Task: estimate the r2SCAN result for a (131)-oriented Gd3GaO6 surface (Cmc21, #36).
Answer: surface energy 1.32 J/m2

Task: estimate the r²SCAN+rVV10 result for a (22-1)-oriented C5H8ON2F4 surface (C2/c, #15).
Answer: surface energy 0.17 J/m2

Q: What does r²SCAN+U give for a (013)-oriented Lu3BiMo2O12 surface (P2/c, #13) (remark: may be polar)?
A: The surface energy is 0.93 J/m2.

Task: estimate the r²SCAN+rVV10 result for a (01-18)-oriented SnSeS surface (R3m, #160).
Answer: surface energy 0.36 J/m2

Q: What does r2SCAN give for a (100)-oriented rock-salt AlP surface?
A: The surface energy is 0.57 J/m2.

Q: What does r²SCAN+rVV10 give for a (11-21)-oriented Ti3Ru3As2P surface (P-62m, #189)?
A: The surface energy is 1.70 J/m2.

Task: estimate the r²SCAN+rVV10 result for a (110)-oriented CaSnTe2 surface (P4/mmm, #123).
Answer: surface energy 0.41 J/m2

Q: What does r2SCAN give for a (110)-oriented Mn5Sn7 surface (I4mm, #107)?
A: The surface energy is 0.84 J/m2.

Q: What does r²SCAN+rVV10 give for a (11-22)-oriented NiAs-type MgPo surface?
A: The surface energy is 0.50 J/m2.

Q: What does r2SCAN give for a (20-23)-oriented Ca3Mg6Si5 surface (P63/m, #176)?
A: The surface energy is 0.98 J/m2.

Task: estimate the r2SCAN result for a (010)-oriented TlPbLaSi3O9 surface (P-1, #2).
Answer: surface energy 0.33 J/m2

Task: estimate the r2SCAN result for a (10-12)-oriented ZnBeMn2Ga4Mo3O16 surface (P3m1, #156) (remark: may be polar).
Answer: surface energy 1.32 J/m2

Task: estimate the r²SCAN+rVV10 result for a (111)-oriented SiPF7 surface (Pmn21, #31).
Answer: surface energy 0.11 J/m2

Q: What does r2SCAN give for a (011)-oriented ordered HgGa2Ge0.5Si0.5P4 surface (Pm, #6)?
A: The surface energy is 0.59 J/m2.

Task: estimate the PBEsol result for a (0001)-oriented Sc2Nb2InC3 surface (P63/mmc, #194).
Answer: surface energy 1.33 J/m2

Q: What does r2SCAN give for a (11-20)-oriented ordered CdTe0.8S0.2 surface (R3m, #160)?
A: The surface energy is 0.22 J/m2.

Task: estimate the r2SCAN result for a (103)-oriented ZrNb7 surface (P4/mmm, #123).
Answer: surface energy 2.17 J/m2

Task: estimate the r2SCAN result for a (10-11)-oriented Zr8Tc surface (R32, #155) (remark: perhaps lowered by a distortion).
Answer: surface energy 1.36 J/m2

Q: What does PBEsol give for a (311)-oriented Sc2NiIn surface (Fm-3m, #225) (spin-paired calculation) (remark: perhaps lowered by a distortion)?
A: The surface energy is 1.20 J/m2.

Task: estimate the r2SCAN result for a (10-17)-oriented CaY4ReIr2AlH24 surface (R3m, #160) (remark: may be polar).
Answer: surface energy 0.70 J/m2

Task: estimate the r²SCAN+rVV10 result for a (110)-oriented GaSe surface (Pnnm, #58).
Answer: surface energy 0.40 J/m2

Q: What does r²SCAN+rVV10 give for the (101) surface of YAlSeS2 (Pnma)?
A: The surface energy is 0.77 J/m2.

Q: What does r²SCAN+rVV10 give for a (0001)-oriented ordered Ge0.5Si0.5N surface (P3m1, #156) (remark: may be polar)?
A: The surface energy is 0.27 J/m2.

Q: What does r2SCAN give for a (01-12)-oriented Cs3Mo2N5 surface (R-3c, #167)?
A: The surface energy is 0.65 J/m2.